crystal; space group; theory; computed band gap [eV]
MgPb₄S₄Se; R3m; HSE06; 0.82